{"formula": "Al₂Au₇Cu₃", "sg": "#2", "xc": "r²SCAN", "average Bader volume of Cu [Å^3]": 11.8, "average Bader volume of Au [Å^3]": 20.6, "average Bader volume of Al [Å^3]": 6.9}
{"formula": "ZrYB₄", "sg": "#191", "xc": "r²SCAN", "average Bader volume of Y [Å^3]": 13.5, "average Bader volume of Zr [Å^3]": 11.8, "average Bader volume of B [Å^3]": 10.4}